{"formula": "K", "sg": "No. 166", "xc": "LDA (VWN)", "remark": "doubtful: it includes the strain energy of another functional's geometry", "total energy with respect to the body-centered cubic phase [meV/atom]": -3.14}